DFT results

At the LDA level, an atomically thin sheet of In$_3$Ga$_3$STe$_5$ shows a calculated largest E$_g$ near the Fermi energy of 1.113 eV and a calculated E$_{gap}$ (HOMO-LUMO) of 1.113 eV. At the HSE06 level, Hg substituting for In (site 1 of 2) in monoclinic InVO4 (C2/m) (1 in 4) shows a calculated largest E$_g$ near the Fermi energy of 3.626 eV, a net spin magnetisation per cell of 1 μB and a largest local magnetic moment (spin contribution) of 0.204 μB.